Simulation summary

- Au1 La1 S1 Sr1 Te2 (Cmcm), +0.8% biaxial strain parallel to (001): r2SCAN meta-GGA (remark: doubtful) mean electronic relative permittivity 8.295, long-wavelength refractive index (mean over directions) 2.880
- Cd1 Hg1 S1 Te1 (Pmm2): r2SCAN meta-GGA volume 30.3 Å³ per atom
- Al1 Ga3 In3 P7 (R3m): r2SCAN meta-GGA (remark: without LO-TO splitting) top optical phonon 454 cm⁻¹
- HfAuSn (F-43m): DFT-LDA (remark: without LO-TO splitting) top optical phonon 164 cm⁻¹
- V2CIn (P63/mmc): mBEEF density of states within about 0.2 eV of the Fermi level 0.659 states/eV per atom
- Li1 Os1 Pb1 Ta1 (F$\bar{4}$3m): MS2 hole mass (harmonic mean over directions) 0.480 m_e
- Ba1 Mg1 O1 Sr2 (P4/mmm): r2SCAN meta-GGA density 3.711 g/cm³, mean distance to the nearest neighbour 2.878 Å, lattice constant a 5.195 Å, lattice constant c 5.851 Å, mean distance from Ba to its 2 nearest neighbours 2.925 Å, mean distance from Sr to its 2 nearest neighbours 2.597 Å
- Ir1 Ta2 W1 (Fm$\bar{3}$m): SevenNet-l3i5 (machine-learned potential) longitudinal speed of sound in a polycrystal 4.198 km/s, transverse speed of sound in a polycrystal 1.505 km/s, elastic Debye temperature 199.6 K
- Ca2 Pt3 Si1 (R$\bar{3}$m): DFT (PBEsol) (remark: without LO-TO splitting) top optical phonon 280 cm⁻¹
- LiZn2GaSe4 (I-42m): SevenNet-l3i5 (machine-learned potential) bulk modulus 44 GPa
- ordered Mg$_{0.5}$Zn$_{0.5}$Te (I$\bar{4}$2d), +1% biaxial strain parallel to (110): PET-OMAD-S (machine-learned potential) lowest optical phonon at the zone centre (negative if imaginary) 51.47 cm⁻¹
- La2CuGaSb (P4/mmm): DFT (PBEsol) density of states within about 0.2 eV of the Fermi level 0.696 states/eV per atom, shear modulus (Hill average) 19.35 GPa, Young's modulus (Hill average) 52.36 GPa, elastic constant C11 82.01 GPa, elastic constant C12 50.83 GPa, elastic constant C13 25.53 GPa